DFT results

With PBEsol, we obtain for the (11-20) surface of InAu2Bi (P-6m2) (8.8 Å film) a vacuum work function of 4.31 eV.

With vdW-DF, we obtain for Nb substituting for W in Na2WO4 (Fd-3m) (1 in 4) a computed max. energy gap near EF of 4.745 eV and a computed E_gap (HOMO-LUMO) of 0.000 eV.

With PBE+D3(BJ), we obtain for the (11-20) surface plane of trigonal AlGaP2 (#156) (5.8 Å film) (remark: doubtful: it includes the strain energy of another functional's geometry) a surface energy γ of 1.08 J/m^2.

Calculations on a sheet of CdCl2 (R-3m) (3 layers) with PBE+D3(BJ) yield an E_vac − E_CBM of 4.27 eV.

Calculations on Ca6AsNSb2 (Fm-3m) with PBEsol yield a ρ_calc of 3.588 g cm⁻³, a mean nearest-neighbour distance of 2.660 Å, a lattice constant a of 10.20 Å, an average nearest-neighbor distance around N (CN = 6) of 2.380 Å and an average nearest-neighbor distance around As (CN = 6) of 2.719 Å.

Calculations on an Y atom occupying a Ca lattice site (YCa) in anhydrite (CaO4S) (1 in 8) with HSE06 yield a computed max. energy gap near EF of 6.958 eV, a computed E_gap (HOMO-LUMO) of 1.012 eV, a total spin magnetic moment of the cell of 1 μ_B and a maximum local spin moment of 0.394 μ_B.

Calculations on a 2D form of S4Se2Zr3 with PBE (remark: doubtful: it includes the strain energy of another functional's geometry) yield a formation enthalpy of -1.50 eV per atom.

Calculations on orthorhombic Li2N2PbSr (#69) with PBE yield a computed energy gap of 0.00 eV.

Calculations on C substituting for B in orthorhombic OsB2 (Pmmn) (6.25% C) with MS2 yield a near-Fermi-level density of states (DOS, window half-width ≈ 0.4 eV) of 0.241 states/eV per atom.

With BLYP, we obtain for the (1 0 0) surface plane of tetragonal NbO4Ti (#119) (5.9 Å film) a net spin moment of 0.06 Bohr magnetons per atom.

Calculations on the (11-20) surface plane of rhombohedral CGa2S (#160) (7.0 Å film) with HSE06@PBE yield a computed energy gap of 1.76 eV.

With PET-MAD-S 1.6 (machine-learned potential), we obtain for orthorhombic MoSi6Ta2 (#21) a lowest zone-center optical phonon frequency (negative if imaginary) of 131.3 cm⁻¹.

With vdW-DF-cx, we obtain for the (0 0 1) surface plane of orthorhombic C3Nb2Ta (#71) (19.0 Å film) (remark: doubtful: it includes the strain energy of another functional's geometry) a surface energy γ of 3.54 J/m^2.

Calculations on a neutral missing Re atom (VRe) in rhombohedral Ag2Cl6Re (#148) (36-atom cell, from the pure elements) with PBEsol (remark: not the ground state; doubtful: it includes the strain energy of another functional's geometry) yield a formation energy of 1.30 eV.

Calculations on a neutral Cu antisite on the As site (CuAs) in tetragonal AsCu4Sb (#99) (24-atom cell, from the pure elements) with AM05 (remark: doubtful: it includes the strain energy of another functional's geometry) yield a formation energy of 0.95 eV.

Calculations on a neutral missing As atom (VAs) in ThCr2Si2-type As2BaRh2 (25-atom cell, from the pure elements) with PBEsol yield a formation energy of 2.50 eV.

Calculations on monoclinic AlInN3Y (#8) with SevenNet-0 (machine-learned potential) yield a formation enthalpy of -0.91 eV per atom.

Calculations on the (0 0 1) surface plane of orthorhombic FeSb2 (#58) (5.0 Å film) with PBE yield a surface energy γ of 0.82 J/m^2.

Calculations on monoclinic GeN8Si5 (#6) with PBE yield an average volume per atom of 11.0 A^3/atom.

With PBEsol, we obtain for the (110) surface of TaVC2 (P4/mmm) (8.6 Å film) a surface energy γ of 1.58 J/m^2.

With PBE, we obtain for monoclinic CaCu7HfHg3 (#6) a near-Fermi-level density of states (DOS, window half-width ≈ 0.4 eV) of 0.474 states/eV per atom.

Calculations on Fe2CoNi2 (I4mm) with MEAM (force field) (remark: without LO-TO splitting) yield a maximum zone-center phonon frequency (no LO-TO splitting) of 289 cm⁻¹.

Calculations on rhombohedral Ga3In2Sb5 (#160) with PBEsol yield a lattice constant a of 4.440 Å, a lattice constant c of 54.41 Å, a ρ_calc of 5.618 g cm⁻³, a mean nearest-neighbour distance of 2.692 Å and a shortest interatomic distance d_min of 2.648 Å.

Calculations on the (1 1 0) surface plane of tetragonal Te4Zr5 (#87) (22.8 Å film) with r2SCAN yield a surface energy γ of 0.49 J/m^2.

Calculations on a vanadium atom occupying a Ti lattice site in orthorhombic GeO4Ti (#65) (1 in 4) with PBE yield a substitution energy of 2.18 eV.

Calculations on a 2D form of rhombohedral HfSe6TiZr (#146) (1 layer) with rev-vdW-DF2 yield an ionisation energy of 5.56 eV.

Calculations on Cd substituting for Zn (site 5 of 6) in Zn6S5Se (P3m1) (1 in 18) with PET-OMat-S+D3(BJ) (machine-learned potential) yield a substitution energy of 0.40 eV.

With r2SCAN, we obtain for cubic Al3InNi4 (#229) a lattice constant a of 5.874 Å.

With PBEsol, we obtain for a B atom occupying a Si lattice site (BSi) in B20 FeSi (1 in 16) a total spin magnetic moment of the cell of 0.999 μ_B and a maximum local spin moment of 0.146 μ_B.

Calculations on monoclinic GeSSe (#11) with PBE+D3(BJ) yield a mean interlayer d-spacing of 5.837 Å.

With PBE+D3(BJ), we obtain for a neutral Te antisite on the Cd site (TeCd) in a sheet of CdPbTe2 (36-atom cell, from the pure elements) (remark: doubtful: it includes the strain energy of another functional's geometry) a formation energy of 1.14 eV.

Calculations on the (11-20) surface plane of trigonal AlAsGa2P2 (#156) (5.9 Å film) with PBEsol+D3 (remark: doubtful: it includes the strain energy of another functional's geometry) yield a surface energy γ of 1.06 J/m^2.